Relaxed structures from a DFT study of gaseous Pd(OH)(Me-amd); name: (N,N'-dimethylacetamidinato)(hydroxo)palladium

They can include metastable forms and fragments. An ion may have rearranged or come apart. Learned potentials proposed many of the starting structures.

The neutral form of Pd(OH)(Me-amd) (4 C, 10 H, 2 N, 1 O and 1 Pd atoms, singlet), relaxed in ωB97X-D3(BJ):
18
pbc="F F F"
Pd 1.676 -0.901 -0.681
O 2.223 -1.726 -2.327
H 2.735 -1.122 -2.876
C -0.837 0.215 -2.035
N 0.163 0.33 -0.996
C -0.136 0.4 0.311
C -1.478 0.823 0.833
N 0.901 -0.009 1.007
C 0.878 -0.283 2.424
H -1.506 1.092 -2.024
H -0.331 0.186 -3.009
H -1.451 -0.7 -1.943
H -1.893 1.632 0.214
H -1.416 1.167 1.873
H -2.177 -0.028 0.791
H 0.254 0.438 2.977
H 1.899 -0.217 2.826
H 0.497 -1.299 2.636

The cation of Pd(OH)(Me-amd) (4 C, 10 H, 2 N, 1 O and 1 Pd atoms, charge +1, doublet), relaxed in ωB97X-D3(BJ):
18
pbc="F F F"
Pd 1.378 -1.407 -0.678
O 1.39 -2.748 -1.975
H 0.861 -3.53 -1.759
C -1.617 -0.817 -1.385
N -0.4 -0.558 -0.659
C -0.141 0.391 0.243
C -1.066 1.444 0.756
N 1.141 0.2 0.597
C 1.864 1.006 1.546
H -2.058 -1.753 -1.003
H -2.34 0.003 -1.285
H -1.359 -0.978 -2.442
H -2.069 1.345 0.323
H -0.675 2.443 0.509
H -1.152 1.369 1.85
H 2.735 1.446 1.034
H 1.251 1.8 1.992
H 2.258 0.344 2.335

The anion of Pd(OH)(Me-amd) (4 C, 10 H, 2 N, 1 O and 1 Pd atoms, charge -1, doublet), relaxed in ωB97X-D3(BJ):
18
pbc="F F F"
Pd 1.027 1.55 -1.567
O 1.666 3.366 -2.219
H 2.368 3.675 -1.637
C 0.492 -1.651 -1.706
N 0.379 -0.375 -1.054
C -0.179 -0.23 0.145
C -0.765 -1.405 0.915
N -0.197 0.988 0.635
C -0.781 1.234 1.926
H 1.105 -2.392 -1.145
H 0.987 -1.506 -2.678
H -0.486 -2.137 -1.918
H -0.68 -2.357 0.374
H -1.831 -1.224 1.131
H -0.256 -1.513 1.887
H -0.701 2.309 2.16
H -1.864 0.978 1.989
H -0.283 0.691 2.761

The neutral form of Pd(Me-amd) (4 C, 9 H, 2 N and 1 Pd atoms, doublet), relaxed in ωB97X-D3(BJ):
16
pbc="F F F"
Pd 2.182 -0.779 -1.393
C 0.762 2.223 -0.723
N 1.061 0.824 -0.532
C 0.223 -0.029 0.038
C -1.087 0.364 0.676
N 0.627 -1.292 -0.025
C -0.223 -2.39 0.364
H 0.566 2.747 0.231
H 1.633 2.715 -1.181
H -0.104 2.399 -1.39
H -1.188 -0.109 1.664
H -1.18 1.45 0.793
H -1.924 0.007 0.055
H -0.554 -2.315 1.417
H 0.337 -3.332 0.271
H -1.131 -2.483 -0.265

The cation of Pd(Me-amd) (4 C, 9 H, 2 N and 1 Pd atoms, charge +1, singlet), relaxed in ωB97X-D3(BJ):
16
pbc="F F F"
Pd 1.93 -0.698 -1.231
C 0.762 2.114 -0.854
N 1.123 0.831 -0.269
C 0.22 0.032 0.305
C -1.121 0.427 0.817
N 0.711 -1.209 0.239
C -0.151 -2.381 0.261
H 0.441 2.788 -0.043
H 1.65 2.561 -1.319
H -0.049 2.031 -1.595
H -1.423 -0.218 1.653
H -1.12 1.473 1.152
H -1.869 0.321 0.013
H -0.651 -2.428 1.242
H 0.464 -3.284 0.16
H -0.918 -2.359 -0.531

The anion of Pd(Me-amd) (4 C, 9 H, 2 N and 1 Pd atoms, charge -1, singlet), relaxed in ωB97X-D3(BJ):
16
pbc="F F F"
Pd -1.323 1.478 2.601
C 1.137 -0.534 -1.8
N 0.212 -0.793 -0.724
C -0.023 0.181 0.13
C 0.647 1.539 0.005
N -0.865 0.042 1.161
C -1.49 -1.262 1.258
H 0.824 0.287 -2.485
H 2.168 -0.277 -1.466
H 1.231 -1.44 -2.427
H 0.406 2.005 -0.966
H 0.303 2.196 0.818
H 1.744 1.438 0.057
H -2.07 -1.509 0.346
H -2.163 -1.279 2.128
H -0.739 -2.071 1.365
